Calculated properties

rhombohedral Sc4In2AlN7 (R3m) was studied in PBEsol, where its single-crystal elastic constant C13 equals 100.8 GPa, its single-crystal elastic constant C33 equals 413.7 GPa, its single-crystal elastic constant C44 equals 112.2 GPa, its Poisson's ratio ν_H in the Hill approximation equals 0.243, its polycrystalline longitudinal sound velocity equals 8.176 km s⁻¹ and its speed of sound (shear waves, polycrystal) equals 4.766 km s⁻¹.
Within HSE12, rhombohedral Sr2PdPt (R3m) is found to have a single-crystal elastic constant C13 of 7.12 GPa, a single-crystal elastic constant C33 of 26.27 GPa, a single-crystal elastic constant C44 of 4.32 GPa, a Poisson's ratio ν_H in the Hill approximation of 0.344, a polycrystalline longitudinal sound velocity of 2.504 km s⁻¹ and a speed of sound (shear waves, polycrystal) of 1.222 km s⁻¹.
Within PBEsol, rhombohedral CaLa2SnO6 (R3) is found to have a single-crystal elastic constant C13 of 66.93 GPa, a single-crystal elastic constant C33 of 105.2 GPa, a single-crystal elastic constant C44 of 55.97 GPa, a Poisson's ratio ν_H in the Hill approximation of 0.287, a polycrystalline longitudinal sound velocity of 5.366 km s⁻¹ and a speed of sound (shear waves, polycrystal) of 2.933 km s⁻¹.
Within optB88-vdW, tetragonal Rb2NbSeCl5 (I4mm) is found to have a single-crystal elastic constant C13 of 15.32 GPa, a single-crystal elastic constant C33 of 27.42 GPa, a single-crystal elastic constant C44 of 12.24 GPa, a Poisson's ratio ν_H in the Hill approximation of 0.285, a polycrystalline longitudinal sound velocity of 3.082 km s⁻¹ and a speed of sound (shear waves, polycrystal) of 1.690 km s⁻¹.
Within LDA, trigonal TePI (P3m1) is found to have a single-crystal elastic constant C13 of 15.52 GPa, a single-crystal elastic constant C33 of 35.63 GPa, a single-crystal elastic constant C44 of 14.50 GPa and a Poisson's ratio ν_H in the Hill approximation of 0.239.
Within LDA, rhombohedral Cu2TeI6 (R-3) is found to have a single-crystal elastic constant C13 of 9.82 GPa, a single-crystal elastic constant C33 of 22.06 GPa, a single-crystal elastic constant C44 of 5.50 GPa and a Poisson's ratio ν_H in the Hill approximation of 0.304.
Within r2SCAN, tetragonal MoPd3 (I4/mmm) is found to have a single-crystal elastic constant C13 of 182.5 GPa, a single-crystal elastic constant C33 of 319.0 GPa, a single-crystal elastic constant C44 of 127.5 GPa, a Poisson's ratio ν_H in the Hill approximation of 0.320, a polycrystalline longitudinal sound velocity of 5.532 km s⁻¹ and a speed of sound (shear waves, polycrystal) of 2.846 km s⁻¹.
AuGaSiSe4 (I-4) was studied in PBEsol, where its single-crystal elastic constant C13 equals 35.10 GPa, its single-crystal elastic constant C33 equals 59.61 GPa, its single-crystal elastic constant C44 equals 26.71 GPa, its Poisson's ratio ν_H in the Hill approximation equals 0.290, its polycrystalline longitudinal sound velocity equals 3.309 km s⁻¹ and its speed of sound (shear waves, polycrystal) equals 1.799 km s⁻¹.
KMg4Bi3 (P4/mmm) was studied in AM05, where its single-crystal elastic constant C13 equals 10.08 GPa, its single-crystal elastic constant C33 equals 36.08 GPa, its single-crystal elastic constant C44 equals 2.82 GPa and its Poisson's ratio ν_H in the Hill approximation equals 0.332.
Within PBEsol, rhombohedral Ca2LaTaO6 (R-3) is found to have a single-crystal elastic constant C13 of 74.49 GPa, a single-crystal elastic constant C33 of 193.1 GPa, a single-crystal elastic constant C44 of 58.68 GPa, a Poisson's ratio ν_H in the Hill approximation of 0.295, a polycrystalline longitudinal sound velocity of 6.120 km s⁻¹ and a speed of sound (shear waves, polycrystal) of 3.301 km s⁻¹.
Within PBEsol, LuInAl2O6 (P-3m1) is found to have a single-crystal elastic constant C13 of 147.1 GPa, a single-crystal elastic constant C33 of 303.8 GPa, a single-crystal elastic constant C44 of 123.4 GPa, a Poisson's ratio ν_H in the Hill approximation of 0.296, a polycrystalline longitudinal sound velocity of 6.934 km s⁻¹ and a speed of sound (shear waves, polycrystal) of 3.735 km s⁻¹.
tetragonal Ti2CoIr2CuGa2 (P-4m2) was studied in PBEsol, where its single-crystal elastic constant C13 equals 193.8 GPa, its single-crystal elastic constant C33 equals 235.4 GPa, its single-crystal elastic constant C44 equals 108.1 GPa, its maximum site-projected spin moment equals 1.072 Bohr magnetons, its Poisson's ratio ν_H in the Hill approximation equals 0.371 and its polycrystalline longitudinal sound velocity equals 5.021 km s⁻¹.